HSE06 (partly with r2SCAN force constants) + T-matrix and Boltzmann transport predicts that Ce on C's site in C in Fd-3m (charge +2, no free-carrier scattering, 1e20 defects/cm³) (remark: the same calculation in r2SCAN missed its lab check on dopants that give free carriers; from a small supercell, whose images affect the defect strongly) has a lattice thermal conductivity at 300 K with defect scattering from the mass difference only of 547 W m⁻¹ K⁻¹ and a lattice thermal conductivity κ<sub>L</sub> at 300 K including only the force-constant perturbation of the defect of 869 W m⁻¹ K⁻¹.
r2SCAN + T-matrix and Boltzmann transport predicts that B on Ga's site in zinc-blende GaP in F-43m (neutral) (remark: this method missed its lab check) has a lattice thermal conductivity (LTC) with 1 × 10^17 defects/cm^3 at T = 300 K of 104 W m⁻¹ K⁻¹, a 300 K lattice thermal conductivity at a defect density of 1E18 cm-3 of 103 W m⁻¹ K⁻¹, a 300 K lattice thermal conductivity at a defect density of 1E19 cm-3 of 95.1 W m⁻¹ K⁻¹, a phonon thermal conductivity at 300 K and a defect density of 1 × 10²⁰ cm⁻³ of 60.9 W m⁻¹ K⁻¹ and a lattice thermal conductivity at 300 K for a defect concentration of 1 × 10²¹ cm⁻³ of 23.8 W m⁻¹ K⁻¹.
HSE06 (partly with r2SCAN force constants) + T-matrix and Boltzmann transport gives As on In's site in ZnInGaO4 in R3m (ordered model, charge +2, no free-carrier scattering, averaged over directions) (remark: the same calculation in r2SCAN missed its lab check on dopants that give free carriers; the defect's scattering is probably a little low; the real, disordered material conducts heat much less well) a lattice thermal conductivity (LTC) with 1 × 10^17 defects/cm^3 at T = 300 K of 25.4 W m⁻¹ K⁻¹, a 300 K lattice thermal conductivity at a defect density of 1E18 cm-3 of 25.3 W m⁻¹ K⁻¹, a 300 K lattice thermal conductivity at a defect density of 1E19 cm-3 of 24.9 W m⁻¹ K⁻¹, a phonon thermal conductivity at 300 K and a defect density of 1 × 10²⁰ cm⁻³ of 21.7 W m⁻¹ K⁻¹ and a lattice thermal conductivity at 300 K for a defect concentration of 1 × 10²¹ cm⁻³ of 13.4 W m⁻¹ K⁻¹.
PBEsol (partly with r2SCAN force constants) + T-matrix and Boltzmann transport predicts that a F-for-O substitution in alpha-Al<sub>2</sub>O<sub>3</sub> in R-3c (charge +1, no free-carrier scattering, 1e20 defects/cm³) (remark: the same calculation in r2SCAN missed its lab check on dopants that give free carriers; the defect's scattering is probably a little low) has a κ<sub>L</sub> (⊥ c, 300 K) of 33.9 W m⁻¹ K⁻¹ and a phonon thermal conductivity parallel to the c-axis at T = 300 K of 34.7 W m⁻¹ K⁻¹.
r2SCAN + T-matrix and Boltzmann transport gives an Ag-for-Ga substitution in wurtzite GaN in P6<sub>3</sub>mc (charge -2, no free-carrier scattering, 1e20 defects/cm³, averaged over directions) (remark: this method missed its lab check on dopants that give free carriers; the defect's scattering is probably a little low) a lattice contribution to thermal conductivity at 300 K including boundary scattering with L<sub>b</sub> = 20 nm of 15.4 W m⁻¹ K⁻¹, a lattice contribution to thermal conductivity at 300 K including boundary scattering with L<sub>b</sub> = 100 nm of 31.9 W m⁻¹ K⁻¹ and a lattice contribution to thermal conductivity at 300 K including boundary scattering with L<sub>b</sub> = 1000 nm of 53.2 W m⁻¹ K⁻¹.
r2SCAN + T-matrix and Boltzmann transport gives a Pt-for-Si substitution in 4H-SiC in P6<sub>3</sub>mc (4H polytype, hexagonal (h) Si site, charge +2, no free-carrier scattering, 1e20 defects/cm³, averaged over directions) (remark: this method missed its lab check on dopants that give free carriers; the defect's scattering is probably a little low) a lattice thermal conductivity κ<sub>L</sub> at 300 K including only the force-constant perturbation of the defect of 289 W m⁻¹ K⁻¹.
r2SCAN + T-matrix and Boltzmann transport predicts that a C-for-Al substitution in 2H-AlN (neutral, 1 unpaired electron, C relaxed off the site, 1e20 defects/cm³, averaged over directions) (remark: this method missed its lab check; leaves out scattering by the defect's spin or reorientation) has a lattice contribution to thermal conductivity at 300 K including boundary scattering with L<sub>b</sub> = 20 nm of 28.7 W m⁻¹ K⁻¹, a lattice contribution to thermal conductivity at 300 K including boundary scattering with L<sub>b</sub> = 100 nm of 61.9 W m⁻¹ K⁻¹ and a lattice contribution to thermal conductivity at 300 K including boundary scattering with L<sub>b</sub> = 1000 nm of 117 W m⁻¹ K⁻¹.
PBEsol (partly with r2SCAN force constants) + T-matrix and Boltzmann transport gives a C-for-Ge substitution in zinc-blende GeSi in F-43m (ordered model, neutral) (remark: the same calculation in r2SCAN missed its lab check; the real, disordered material conducts heat much less well) a lattice thermal conductivity (LTC) with 1 × 10^17 defects/cm^3 at T = 300 K of 109 W m⁻¹ K⁻¹, a 300 K lattice thermal conductivity at a defect density of 1E18 cm-3 of 108 W m⁻¹ K⁻¹, a 300 K lattice thermal conductivity at a defect density of 1E19 cm-3 of 99.2 W m⁻¹ K⁻¹, a phonon thermal conductivity at 300 K and a defect density of 1 × 10²⁰ cm⁻³ of 65.4 W m⁻¹ K⁻¹ and a lattice thermal conductivity at 300 K for a defect concentration of 1 × 10²¹ cm⁻³ of 27.2 W m⁻¹ K⁻¹.
HSE06 (partly with r2SCAN force constants) + T-matrix and Boltzmann transport predicts that interstitial H in zinc-blende AlAs in F-43m (charge +1, no free-carrier scattering, 1e20 defects/cm³) (remark: the same calculation in r2SCAN missed its lab check on dopants that give free carriers; the defect's scattering is probably a little low; rough, as an atom is too loosely held to be harmonic) has a lattice contribution to thermal conductivity at 300 K including boundary scattering with L<sub>b</sub> = 20 nm of 7.24 W m⁻¹ K⁻¹, a lattice contribution to thermal conductivity at 300 K including boundary scattering with L<sub>b</sub> = 100 nm of 15.1 W m⁻¹ K⁻¹ and a lattice contribution to thermal conductivity at 300 K including boundary scattering with L<sub>b</sub> = 1000 nm of 24.4 W m⁻¹ K⁻¹.
HSE06 (partly with r2SCAN force constants) + T-matrix and Boltzmann transport predicts that an Y-for-B substitution in cubic BN (neutral) (remark: the same calculation in r2SCAN missed its lab check; from a small supercell, whose images affect the defect strongly) has a lattice thermal conductivity (LTC) with 1 × 10^17 defects/cm^3 at T = 300 K of 898 W m⁻¹ K⁻¹, a 300 K lattice thermal conductivity at a defect density of 1E18 cm-3 of 857 W m⁻¹ K⁻¹, a 300 K lattice thermal conductivity at a defect density of 1E19 cm-3 of 676 W m⁻¹ K⁻¹, a phonon thermal conductivity at 300 K and a defect density of 1 × 10²⁰ cm⁻³ of 286 W m⁻¹ K⁻¹ and a lattice thermal conductivity at 300 K for a defect concentration of 1 × 10²¹ cm⁻³ of 67.8 W m⁻¹ K⁻¹.
HSE06 (partly with r2SCAN force constants) + T-matrix and Boltzmann transport gives a Sc-for-Ga substitution in zinc-blende GaAs (neutral, 1e20 defects/cm³) (remark: the same calculation in r2SCAN missed its lab check; from a small supercell, whose images affect the defect strongly) a lattice contribution to thermal conductivity at 300 K including boundary scattering with L<sub>b</sub> = 20 nm of 6.11 W m⁻¹ K⁻¹, a lattice contribution to thermal conductivity at 300 K including boundary scattering with L<sub>b</sub> = 100 nm of 12.0 W m⁻¹ K⁻¹ and a lattice contribution to thermal conductivity at 300 K including boundary scattering with L<sub>b</sub> = 1000 nm of 19.8 W m⁻¹ K⁻¹.
r2SCAN + T-matrix and Boltzmann transport gives Sn on Hf's site in monoclinic HfO2 in P21/c (charge -2, no free-carrier scattering, 1e20 defects/cm³, averaged over directions) (remark: this method missed its lab check on dopants that give free carriers; the defect's scattering is probably a little low; the host's anharmonic force constants fit less well than usual) a lattice contribution to thermal conductivity at 300 K including boundary scattering with L<sub>b</sub> = 20 nm of 4.73 W m⁻¹ K⁻¹, a lattice contribution to thermal conductivity at 300 K including boundary scattering with L<sub>b</sub> = 100 nm of 7.05 W m⁻¹ K⁻¹ and a lattice contribution to thermal conductivity at 300 K including boundary scattering with L<sub>b</sub> = 1000 nm of 9.64 W m⁻¹ K⁻¹.
PBEsol (partly with r2SCAN force constants) + T-matrix and Boltzmann transport gives the P vacancy in zinc-blende BP in F-43m (charge +1, no free-carrier scattering) (remark: the same calculation in r2SCAN missed its lab check on dopants that give free carriers; from a small supercell, whose images affect the defect strongly; a lower structure may have been missed; this charge state may not be the stable one) a lattice thermal conductivity (LTC) with 1 × 10^17 defects/cm^3 at T = 300 K of 492 W m⁻¹ K⁻¹, a 300 K lattice thermal conductivity at a defect density of 1E18 cm-3 of 466 W m⁻¹ K⁻¹, a 300 K lattice thermal conductivity at a defect density of 1E19 cm-3 of 334 W m⁻¹ K⁻¹, a phonon thermal conductivity at 300 K and a defect density of 1 × 10²⁰ cm⁻³ of 141 W m⁻¹ K⁻¹ and a lattice thermal conductivity at 300 K for a defect concentration of 1 × 10²¹ cm⁻³ of 45.0 W m⁻¹ K⁻¹.
PBEsol (partly with r2SCAN force constants) + T-matrix and Boltzmann transport predicts that a C-for-Ga substitution in cubic GaSb (charge +1, no free-carrier scattering, 1e20 defects/cm³) (remark: the same calculation in r2SCAN missed its lab check on dopants that give free carriers; the defect's scattering is probably a little low; the host's gap nearly or wholly closes in this functional; sensitive to a small gap between the defect's levels) has a lattice thermal conductivity κ<sub>L</sub> at 300 K including only the force-constant perturbation of the defect of 21.5 W m⁻¹ K⁻¹.
HSE06 (partly with r2SCAN force constants) + T-matrix and Boltzmann transport gives the O vacancy in bromellite (BeO) (charge +2, no free-carrier scattering, 1e20 defects/cm³) (remark: the same calculation in r2SCAN missed its lab check on dopants that give free carriers; the defect's scattering is probably a little low; a lower structure may have been missed; this charge state may not be the stable one) a κ<sub>L</sub> (⊥ c, 300 K) of 167 W m⁻¹ K⁻¹ and a phonon thermal conductivity parallel to the c-axis at T = 300 K of 171 W m⁻¹ K⁻¹.
HSE06 (partly with r2SCAN force constants) + T-matrix and Boltzmann transport gives an interstitial Na atom in cubic BAs (charge +1, no free-carrier scattering, 1e20 defects/cm³) (remark: the same calculation in r2SCAN missed its lab check on dopants that give free carriers) a lattice contribution to thermal conductivity at 300 K including boundary scattering with L<sub>b</sub> = 20 nm of 18.1 W m⁻¹ K⁻¹, a lattice contribution to thermal conductivity at 300 K including boundary scattering with L<sub>b</sub> = 100 nm of 47.0 W m⁻¹ K⁻¹ and a lattice contribution to thermal conductivity at 300 K including boundary scattering with L<sub>b</sub> = 1000 nm of 103 W m⁻¹ K⁻¹.
PBEsol (partly with r2SCAN force constants) + T-matrix and Boltzmann transport predicts that Nb on Sn's site in rutile SnO2 in P42/mnm (charge +1, no free-carrier scattering, 1e20 defects/cm³) (remark: the same calculation in r2SCAN missed its lab check on dopants that give free carriers; the defect's scattering is probably a little low; the change in the bonds probably reaches beyond the atoms calculated) has a κ<sub>L</sub> (⊥ c, 300 K) of 29.0 W m⁻¹ K⁻¹ and a phonon thermal conductivity parallel to the c-axis at T = 300 K of 41.8 W m⁻¹ K⁻¹.
HSE06 (partly with r2SCAN force constants) + T-matrix and Boltzmann transport predicts that Be on Zn's site in wurtzite ZnO in P63mc (neutral, 1e20 defects/cm³) (remark: the same calculation in r2SCAN missed its lab check) has a κ<sub>L</sub> (⊥ c, 300 K) of 43.7 W m⁻¹ K⁻¹ and a phonon thermal conductivity parallel to the c-axis at T = 300 K of 45.5 W m⁻¹ K⁻¹.
HSE06 (partly with r2SCAN force constants) + T-matrix and Boltzmann transport gives Ga on Zr's site in monoclinic ZrO2 in P21/c (charge -1, no free-carrier scattering, averaged over directions) (remark: the same calculation in r2SCAN missed its lab check on dopants that give free carriers; the defect's scattering is probably a little low; the host's anharmonic force constants fit less well than usual) a lattice thermal conductivity (LTC) with 1 × 10^17 defects/cm^3 at T = 300 K of 11.1 W m⁻¹ K⁻¹, a 300 K lattice thermal conductivity at a defect density of 1E18 cm-3 of 11.1 W m⁻¹ K⁻¹, a 300 K lattice thermal conductivity at a defect density of 1E19 cm-3 of 10.9 W m⁻¹ K⁻¹, a phonon thermal conductivity at 300 K and a defect density of 1 × 10²⁰ cm⁻³ of 9.54 W m⁻¹ K⁻¹ and a lattice thermal conductivity at 300 K for a defect concentration of 1 × 10²¹ cm⁻³ of 5.87 W m⁻¹ K⁻¹.
HSE06 (partly with r2SCAN force constants) + T-matrix and Boltzmann transport gives an In-for-Ga substitution in α-Ga<sub>2</sub>O<sub>3</sub> in R-3c (neutral, averaged over directions) (remark: the same calculation in r2SCAN missed its lab check) a lattice thermal conductivity (LTC) with 1 × 10^17 defects/cm^3 at T = 300 K of 14.7 W m⁻¹ K⁻¹, a 300 K lattice thermal conductivity at a defect density of 1E18 cm-3 of 14.7 W m⁻¹ K⁻¹, a 300 K lattice thermal conductivity at a defect density of 1E19 cm-3 of 14.6 W m⁻¹ K⁻¹, a phonon thermal conductivity at 300 K and a defect density of 1 × 10²⁰ cm⁻³ of 14.0 W m⁻¹ K⁻¹ and a lattice thermal conductivity at 300 K for a defect concentration of 1 × 10²¹ cm⁻³ of 11.2 W m⁻¹ K⁻¹.
PBEsol (partly with r2SCAN force constants) + T-matrix and Boltzmann transport gives a P-for-N substitution in hexagonal InN (neutral, 1e20 defects/cm³) (remark: the same calculation in r2SCAN missed its lab check; the host's gap nearly or wholly closes in this functional) a κ<sub>L</sub> (⊥ c, 300 K) of 63.5 W m⁻¹ K⁻¹ and a phonon thermal conductivity parallel to the c-axis at T = 300 K of 68.0 W m⁻¹ K⁻¹.
PBEsol (partly with r2SCAN force constants) + T-matrix and Boltzmann transport predicts that a Ba-for-Mg substitution in B1 MgO (neutral) (remark: the same calculation in r2SCAN missed its lab check) has a lattice thermal conductivity (LTC) with 1 × 10^17 defects/cm^3 at T = 300 K of 54.2 W m⁻¹ K⁻¹, a 300 K lattice thermal conductivity at a defect density of 1E18 cm-3 of 53.7 W m⁻¹ K⁻¹, a 300 K lattice thermal conductivity at a defect density of 1E19 cm-3 of 49.8 W m⁻¹ K⁻¹, a phonon thermal conductivity at 300 K and a defect density of 1 × 10²⁰ cm⁻³ of 34.0 W m⁻¹ K⁻¹ and a lattice thermal conductivity at 300 K for a defect concentration of 1 × 10²¹ cm⁻³ of 12.8 W m⁻¹ K⁻¹.
r2SCAN + T-matrix and Boltzmann transport predicts that Sn on P's site in zinc-blende InP in F-43m (charge -1, no free-carrier scattering, 1e20 defects/cm³) (remark: this method missed its lab check on dopants that give free carriers; the defect's scattering is probably a little low) has a lattice thermal conductivity κ<sub>L</sub> at 300 K including only the force-constant perturbation of the defect of 35.2 W m⁻¹ K⁻¹.
PBEsol (partly with r2SCAN force constants) + T-matrix and Boltzmann transport predicts that Sn at a substitutional site in diamond-cubic Ge (neutral) (remark: the same calculation in r2SCAN missed its lab check; the host's gap nearly or wholly closes in this functional) has a lattice thermal conductivity (LTC) with 1 × 10^17 defects/cm^3 at T = 300 K of 49.9 W m⁻¹ K⁻¹, a 300 K lattice thermal conductivity at a defect density of 1E18 cm-3 of 49.7 W m⁻¹ K⁻¹, a 300 K lattice thermal conductivity at a defect density of 1E19 cm-3 of 48.3 W m⁻¹ K⁻¹, a phonon thermal conductivity at 300 K and a defect density of 1 × 10²⁰ cm⁻³ of 40.8 W m⁻¹ K⁻¹ and a lattice thermal conductivity at 300 K for a defect concentration of 1 × 10²¹ cm⁻³ of 25.7 W m⁻¹ K⁻¹.